DD-r2SCAN predicts that interstitial C (C_i) in monoclinic HfO2 (spin magnetic moments of 1 and 0 μB in charge states -1 and -2, respectively, metastable in charge state -1) (remark: one charge is never the lowest (negative U); such barriers missed their lab check, and real ones can be far lower) has a classical electron capture barrier at charge -1 from the configuration coordinate diagram of 0.53 eV and a Marcus activation energy for electron capture by the defect in charge state -1 of 0.47 eV.
r2SCAN gives an ordered alloy with In substituting for 1 of 8 Al atoms in AlN (P63mc) (wurtzite, charge-neutral Al7InN8 supercell, space group P3m1, uniaxial tension along [0001], other stress components relaxed) a transverse strain perpendicular to the loading direction and to [2-1-10] at 1% tensile strain of -0.2 %, a transverse strain perpendicular to the loading direction and to [2-1-10] at 2.5% tensile strain of -0.5 %, a transverse strain perpendicular to the loading direction and to [2-1-10] at 5% tensile strain of -0.9 %, a transverse strain perpendicular to the loading direction and to [2-1-10] at 7.5% tensile strain of -1.2 %, a transverse strain perpendicular to the loading direction and to [2-1-10] at 10% tensile strain of -1.3 % and a transverse strain perpendicular to the loading direction and to [2-1-10] at 12.5% tensile strain of -1.5 %.
PBEsol on rescaled r2SCAN geometries predicts that a freestanding 0.88-nm-thick (111)-oriented thin film of Rh (Fm-3m) (4 monolayers, 300 K, transport along [1-21]) (remark: not checked against measurements) has a ballistic Landauer conductance per width of 21.0 G₀/nm, a ballistic electrical conductance divided by cross-section area of 1.86 ×10¹⁵ S/m², a (G_bal/A)/(G_bal/A)_bulk of 0.803 and a ratio of electrical conductivity to that of the bulk for a common constant relaxation time of 0.704.
ωB97M-V/C-PCM//B3LYP-D4 predicts that aqueous-phase Ga–As bond scission in the GaAs cluster model Ga(OH)2(H2O)-AsH2 by CH3COOH (3 additional explicit water molecules, 1 M etchant, pathway in which the metal first binds the incoming group) (remark: this method missed its lab check; in ωB97M-V/SMD it lies below a neighboring minimum, so is no barrier from that side; includes the metal's uptake of water; the metal may hold too few waters) has a Gibbs energy ΔG of the Ga–As bond-breaking transition state TS3 at 25 °C referenced to infinitely separated reactants of 10.4 kJ mol⁻¹.
ωB97X-D3(BJ) gives an intermediate of the gas-phase reaction SiCl(CH3)3 + Si(NH2)4 → Si(CH3)3(NHSi(NH2)3) + HCl (singlet, whose only reacting bonds are the old H-N and the new Si-N; second reactant: a molecular model of an amino group; surface modeled: silicon nitride) a H–Cl distance (bond formed in the reaction) of 1.83 Å and a H-Cl MBO (bond formed on reaction) of 0.39.
ωB97X-D3(BJ) predicts that gaseous Fe(C4H6)(CO) (name: (butadiene)(carbonyl)iron) has a zero point energy (ZPE) of 2.601 eV.
HSE06 predicts that a Ga dangling bond (backed by three N) with added Cl near the interface of SiO2 on the polar faces of GaN (distance from interface 1 0.7 Å, within GaN, (0001) Ga-face in contact with SiO2) (remark: one site in one model; the site was built around H, so may be tight; a lower structure may be missing; the passivant doesn't stay bonded at the defect; the defect moves or rebonds away from this site; not checked against measurements) has an energy cost of removing the bound Cl as a free atom with the Fermi energy at the valence band edge E_v of GaN of 1.00 eV.
optB88-vdW//rev-vdW-DF2 gives the reaction cyclo[CH2CH2CH2CH2CH2CH2CHCH]* → cyclo[CH2CH2CH2CHCH2CH2CHCH]* + H* on Ir(211) (remark: the same calculation in rev-vdW-DF2 missed its lab check) an intrinsic activation energy of the surface step, from the adsorbed reactant of 0.71 eV and a transition-state energy referenced to the vapor-phase reactant of -1.62 eV.
r2SCAN gives an O atom (neighbours Ga at 1.80 Å (which has 3 O), Ga at 1.82 Å (4 O), Zn at 2.08 Å (5 O); 3.03 Å from the defect) at an O vacancy (charge +1; the missing O was bonded to 2 Ga and 1 Zn; nearest metals Ga at 1.9 Å, Ga at 1.9 Å, Zn at 2.6 Å, Ga at 3.1 Å and Ga at 3.3 Å) in amorphous Ga-Zn oxide (Ga:Zn = 5:1) (remark: a learned potential made the glass; this form is never the stable one in HSE06) a N_s↑ − N_s↓ in the atom's PAW sphere of 0.002 electrons and a p spin population ρ_p inside the atom's PAW sphere of 0.063 electrons.
transition-state theory on rev-vdW-DF2//r2SCAN+rVV10 gives the reaction O-H* + WCl5 → O-WCl4* + HCl on non-crystalline Al2O3 with 7.2 surface OH groups per square nanometer (cell footprint 1.11 nm², gas pressure set to 10 Pa) (remark: this method missed its lab check on sticking probabilities; a lower path may exist; one patch of a glass that a learned potential made; the slab has a lower form; with estimated vibrations) a base-10 logarithm of the reverse rate coefficient in s⁻¹ at 250 °C of 6.2 and a log10 of the reaction probability per surface collision at 250 °C of 0.0.
r2SCAN gives the C–S complex (CSi–SO) in low quartz (SiO2) (C1-symmetric defect with net charge +1) an average distance between the defect C atom and 3 neighboring O atoms of 1.284 Å and a total spin magnetic moment of 1 μB.
r2SCAN gives carbon at the commensurate interface between Cu(111) and the Ta-terminated (0001) surface of trigonal Ta2N (most stable interstitial site, solute density one per 0.72 nm², cells matched 13:9 at the surfaces, in-plane twist 13.9°, Ta2N strains -1.2% and -1.2%) (remark: not checked against measurements; an idealized interface, with no sites tried inside the Ta2N) an impurity segregation energy, bulk Cu interstitial site as zero (negative = exothermic segregation) of -2.02 eV.
dielectric-dependent r2SCAN hybrid on r2SCAN geometries gives vacancy on the Si sublattice at a threading edge dislocation (Burgers vector a) of SiC (P63mc) (4H form, slip vector 1/3⟨11-20⟩ on (1-100), line sense along [0001], best core structure found by energy, defect repeat distance along the line 10.1 Å) (remark: the same calculation in r2SCAN missed its lab check in Si; may not be converged with the cell's size; a better reconstructed core would probably bind less; a neighbour fills the vacancy at the core or in the bulk) an E_b to the dislocation (E_b > 0 attractive), E_F at midgap, q_core = 0, q_bulk = +1 of 6.12 eV.
PBEsol + Boltzmann transport predicts that Al-terminated θ-CuAl2(001) under a thin melt-quenched TiN layer (layer with 44 atoms nm⁻², mean of 2 structures, cell cross-section 144 Å²) (remark: the same calculation in r2SCAN missed its lab check on pure metals; a learned potential made the layer; so thin a layer can crystallize, which makes the result depend on the cell) has a 1 − p, with p the Fuchs specularity parameter (0 for specular reflection) of 0.661 and a slope of film resistivity versus inverse thickness per surface, thick-film limit of 12.56 μΩ cm nm.
LAK on r2SCAN geometries predicts that an In atom (bonded to 6 O; 3.69 Å from the defect) at an O vacancy (charge 0; the missing O was bonded to 1 In, 1 Ga and 2 Zn; nearest metals In at 1.5 Å, Zn at 2.2 Å, Zn at 2.3 Å, Ga at 2.7 Å and Zn at 3.5 Å) in a-In–Ga–Zn–O with cation ratio In:Ga:Zn = 1:1:2 (remark: such values missed their lab check, which had only other elements; a learned potential made the glass) has a ¹¹⁵In C_Q of 233 MHz.
ωB97M-V/SMD//B3LYP-D4 predicts that the reaction of HF(aq) with the low-k SiOCH model cluster Si(OSiH3)2(CH3)-OSiH3 that cleaves the Si–O bond (with 3 extra explicit water molecules and 1 M etchant, via an associative route) (remark: this method missed its lab check) has a ΔE_elec of the reactant complex vs. separated reactants of -21.9 kJ mol⁻¹, a ΔE_elec of TS1 (Si–F formation, 2 H transfers) vs. separated reactants of 5.6 kJ mol⁻¹, an electronic energy ΔE of the addition intermediate referenced to the free reactants of -0.9 kJ mol⁻¹, an electronic energy of the second transition state (Si–O bond breaking with hydrogen transfer) with respect to the isolated reactants of -0.1 kJ mol⁻¹ and an electronic energy of the exit-channel complex relative to the separated-reactant asymptote of -39.3 kJ mol⁻¹.